Q: What does r2SCAN+rVV10 give for a free-standing (112)-oriented anatase TiO2 film (I41/amd, 6 cation layers thick) (pristine surfaces, 2D lattice optimized, areas of the initial as-cut cell) (remark: not checked against measurements; these methods wrongly put other TiO2 phases below rutile)?
A: The relative energy with respect to the bulk rutile phase (P42/mnm) is 351.0 meV per cation and the ΔE_bulk of the parent crystal vs. rutile (P42/mnm) is -4.3 meV per cation.